Computed values

Within r2SCAN+rVV10, HgCd3Te4 (P-43m) is found to have a κL along the highest-κ direction at room temperature (r2SCAN, BTE) of 1.31 W/mK. Within r2SCAN meta-GGA, Zr6CoSb2 (P-62m) is found to have a bulk modulus B of 122 GPa. Sr2Ni (Pnma) (wavelength: 633, thickness: 10) was studied in r2SCAN+rVV10, from the optical spectrum, where its intraband plasma energy ħω_p equals 1.39 eV. Within r2SCANh, Ca3Al2Ge3O12 garnet (remark: without LO-TO splitting) is found to have a top zone-centre optical mode of 860 1/cm. Cr2TeO6 (P4_2/mnm) was studied in r2SCAN+U, where its ρ equals 5.79 g cm⁻³ and its E_hull (compound itself excluded from the hull) equals -124 meV atom⁻¹. La7Rh5 (C2/m) was studied in r2SCAN meta-GGA, where its heat of formation equals -0.70 eV atom⁻¹. Within AMSET without the carriers' screening of phonons (r2SCAN's bands fitted to HSE06's, with spin-orbit coupling), AgHg2AlTe4 (I-42m) is found to have an electron mobility at 600 K (AMSET) of 267 cm²/(V s), an n-type PF_max at 600 K calculated with AMSET of 3.6 μW/(cm K²), a Seebeck coefficient calculated with AMSET at 600 K and an electron concentration of 10¹⁹ cm⁻³ of -107 μV/K, a peak n-type ZT at 600 K with an assumed lattice thermal conductivity of 0.18, an AMSET electron mobility along the second-best axis at 600 K of 272 cm²/(V s) and an inverse electron lifetime due to polar phonons in the impurity-free crystal at 600 K of 68.2 per ps. Within HSE06+D3, In2GeTe (I-42d) is found to have a heat of formation of -0.15 eV atom⁻¹. Ho6ZnSe4 (Cmcm) was studied in r2SCAN+rVV10, where its average volume per atom equals 24.2 A^3/atom. Within r2SCAN meta-GGA, ZrTiPt6 (P6_3/mmc) is found to have a heat of formation of -1.00 eV atom⁻¹. Sr5Hg2 (C2/c) was studied in GGA-PBEsol, where its average volume per atom equals 40.7 A^3/atom. Within HSE06 hybrid DFT, SrGeTeO6 (P312) is found to have a calculated direct gap Eg^dir of 5.32 eV. Within r2SCAN meta-GGA, a (01-11)-oriented Fe7Co2 surface (P-3m1) is found to have a surface energy γ of 2.78 J/m². Within r2SCAN meta-GGA, AgGa2AsSe2 (I-4m2) is found to have an e-ph coupling parameter for 0.1 doped holes per atom using the r²SCAN functional of 0.25, an Allen–Dynes log-average phonon frequency (0.1 holes/atom, r2SCAN) of 11.6 meV, a r2SCAN superconducting transition temperature from anisotropic theory with 0.1 holes per atom of 0.0 K and a r2SCAN superconducting transition temperature at a doping of 0.1 holes per atom of 0.0 K. Ca2Cu2Ga (Immm) was studied in rev-vdW-DF2, where its average volume per atom equals 20.4 A^3/atom. Within r2SCAN0, Sr4CaO5 (C2/m) is found to have a static k value of 15.6. Within r2SCAN meta-GGA, tetragonal SrHfO3 (I4/mcm) is found to have a magnetic moment per atom of 0.00 μB/atom. Within linear response in r2SCAN, A15 Mo3Ge (Pm-3n) is found to have an electron-phonon interaction constant λ of 0.47. When it is measured, the electron–phonon coupling constant is 0.46 (A15, by McMillan's formula, disordered sample, residual resistivity about 45 uohm cm, mu*=0.1). Within DFT-LDA, shandite Rh3Sn2S2 (R-3m) is found to have an average volume per atom of 16.9 A^3/atom. NaAuIn2 (Cmcm) was studied in r2SCAN with the coupling to phonons, where its Sommerfeld constant γ from r2SCAN equals 4.07 mJ/(mol K²). a (041)-oriented V3C surface (Cmcm) was studied in r2SCAN meta-GGA, where its surface energy γ equals 2.92 J/m². Within r2SCAN meta-GGA, CuZn3InS5 (P1) is found to have a ρ of 4.39 g cm⁻³, an E_hull (compound itself excluded from the hull) of 11 meV atom⁻¹ and an E_coh of 3.38 eV atom⁻¹. Within Meep, on r2SCAN with the gap of HSE06, CsGeTaS5 (P-1) is found to have an efficiency of one zone of a flat lens at a wavelength of 532 nm of 18.9 %. germane (P2_12_12_1) was studied in r2SCAN+D4, where its average volume per atom equals 13.4 A^3/atom.